Computed values

According to HSE06 (partly with r2SCAN force constants) + T-matrix and Boltzmann transport, Si_Zr in monoclinic ZrO2 [No. 14] (neutral charge state, relaxed off-site Si, defect density 1e20 cm^-3) (remark: the same calculation in r2SCAN missed its lab check; the host's anharmonic force constants fit less well than usual) has an average phonon-defect scattering rate at 1.5 THz due to the mass difference only of 0.21 ns⁻¹, an average phonon-defect scattering rate at 2 THz due to the mass difference only of 0.64 ns⁻¹, an average phonon-defect scattering rate at 3 THz due to the mass difference only of 3.6 ns⁻¹, an average phonon-defect scattering rate at 4 THz due to the mass difference only of 11 ns⁻¹, an average phonon-defect scattering rate at 6 THz due to the mass difference only of 53 ns⁻¹ and an average phonon-defect scattering rate at 8 THz due to the mass difference only of 47 ns⁻¹. At the HSE06 (partly with r2SCAN force constants) + T-matrix and Boltzmann transport level, Co_In in zinc indium gallium oxide ZnInGaO4 [No. 160] (ordered structure, charge state +1, 1 unpaired electron, free-carrier scattering neglected, defect concentration 1 × 10²⁰ cm⁻³) (remark: the same calculation in r2SCAN missed its lab check on dopants that give free carriers; leaves out scattering by the defect's spin or reorientation; the change in the bonds probably reaches beyond the atoms calculated; the real, disordered material conducts heat much less well) shows an average phonon-defect scattering rate at 0.5 THz due to the mass difference only of 0.0035 ns⁻¹, an average phonon-defect scattering rate at 1 THz due to the mass difference only of 0.054 ns⁻¹, an average phonon-defect scattering rate at 1.5 THz due to the mass difference only of 0.29 ns⁻¹, an average phonon-defect scattering rate at 2 THz due to the mass difference only of 0.69 ns⁻¹, an average phonon-defect scattering rate at 3 THz due to the mass difference only of 10 ns⁻¹ and an average phonon-defect scattering rate at 4 THz due to the mass difference only of 12 ns⁻¹. According to PBEsol (partly with r2SCAN force constants) + T-matrix and Boltzmann transport, Ni on Hf's site in monoclinic HfO2 [P21/c] (charge -2, 2 unpaired electrons, no free-carrier scattering, 1e20 defects/cm³) (remark: the same calculation in r2SCAN missed its lab check on dopants that give free carriers; leaves out scattering by the defect's spin or reorientation; the host's anharmonic force constants fit less well than usual) has an average phonon-defect scattering rate at 1.5 THz due to the mass difference only of 0.51 ns⁻¹, an average phonon-defect scattering rate at 2 THz due to the mass difference only of 1.6 ns⁻¹, an average phonon-defect scattering rate at 3 THz due to the mass difference only of 9.5 ns⁻¹, an average phonon-defect scattering rate at 4 THz due to the mass difference only of 34 ns⁻¹, an average phonon-defect scattering rate at 6 THz due to the mass difference only of 48 ns⁻¹ and an average phonon-defect scattering rate at 8 THz due to the mass difference only of 38 ns⁻¹. According to HSE06 (partly with r2SCAN force constants) + T-matrix and Boltzmann transport, Hf_Si in β-Si3N4 (charge state -2, free-carrier scattering neglected, defect concentration 1 × 10²⁰ cm⁻³) (remark: the same calculation in r2SCAN missed its lab check on dopants that give free carriers; this method makes the pure crystal's conductivity far too high) has an average phonon-defect scattering rate at 2 THz due to the mass difference only of 5.9 ns⁻¹, an average phonon-defect scattering rate at 3 THz due to the mass difference only of 79 ns⁻¹, an average phonon-defect scattering rate at 4 THz due to the mass difference only of 350 ns⁻¹, an average phonon-defect scattering rate at 6 THz due to the mass difference only of 150 ns⁻¹, an average phonon-defect scattering rate at 8 THz due to the mass difference only of 84 ns⁻¹ and an average phonon-defect scattering rate at 12 THz due to the mass difference only of 71 ns⁻¹. At the r2SCAN + T-matrix and Boltzmann transport level, Ir on Ga's site in zinc-blende GaAs [F-43m] (neutral, 1e20 defects/cm³) (remark: this method missed its lab check; rough, as its electronic state depends on the k-points; rough, as its distortion may be an artifact of one k-point) shows an average phonon-defect scattering rate at 0.5 THz due to the mass difference only of 0.037 ns⁻¹, an average phonon-defect scattering rate at 1 THz due to the mass difference only of 1.0 ns⁻¹, an average phonon-defect scattering rate at 1.5 THz due to the mass difference only of 21 ns⁻¹, an average phonon-defect scattering rate at 2 THz due to the mass difference only of 62 ns⁻¹, an average phonon-defect scattering rate at 3 THz due to the mass difference only of 24 ns⁻¹ and an average phonon-defect scattering rate at 4 THz due to the mass difference only of 8.7 ns⁻¹. According to PBEsol (partly with r2SCAN force constants) + T-matrix and Boltzmann transport, B_P in indium phosphide InP (neutral charge state, spin moment 2 μB, defect density 1×10²⁰ cm⁻³) (remark: the same calculation in r2SCAN missed its lab check; leaves out scattering by the defect's spin or reorientation; rough, as its electronic state depends on the k-points; sensitive to a small gap between the defect's levels) has an average phonon-defect scattering rate at 0.5 THz due to the mass difference only of 0.0018 ns⁻¹, an average phonon-defect scattering rate at 1 THz due to the mass difference only of 0.037 ns⁻¹, an average phonon-defect scattering rate at 1.5 THz due to the mass difference only of 0.36 ns⁻¹, an average phonon-defect scattering rate at 2 THz due to the mass difference only of 1.5 ns⁻¹ and an average phonon-defect scattering rate at 3 THz due to the mass difference only of 0.22 ns⁻¹.